First-principles data

r²SCAN gives Fe4AuAl5 in P4/mmm a formation energy per atom of -0.2 eV atom⁻¹.

r2SCAN+rVV10 predicts that Ca4Bi2S in I4_1/acd has a formation energy per atom of -1.4 eV atom⁻¹.

r²SCAN gives NbCo4Rh in F-43m a formation energy per atom of -0.1 eV atom⁻¹.

r²SCAN predicts that HfZr2NiAu2Al3 in Amm2 has a formation energy per atom of -0.7 eV atom⁻¹.

r2SCAN+rVV10 predicts that Cu2Ga2Se7Cl8 in C2/c has a formation energy per atom of -0.8 eV atom⁻¹.

r2SCAN+rVV10 gives RbPaTe2 in R-3m a formation energy per atom of -1.1 eV atom⁻¹.

r²SCAN gives CaAu7 in Fm-3m a formation energy per atom of -0.2 eV atom⁻¹.

r2SCAN+rVV10 gives Cs2GeI2Br2 in I4/mmm a formation energy per atom of -1.3 eV atom⁻¹.

r²SCAN predicts that TiWNi6 in P-6m2 has a formation energy per atom of -0.2 eV atom⁻¹.

r²SCAN predicts that La2Ir3PdGa4 in P-4m2 has a formation energy per atom of -0.8 eV atom⁻¹.

r²SCAN predicts that CaLa4Ir2 in Ima2 has a formation energy per atom of -0.5 eV atom⁻¹.

r²SCAN gives LiV3Co4Sb4 in I-42m a formation energy per atom of -0.3 eV atom⁻¹.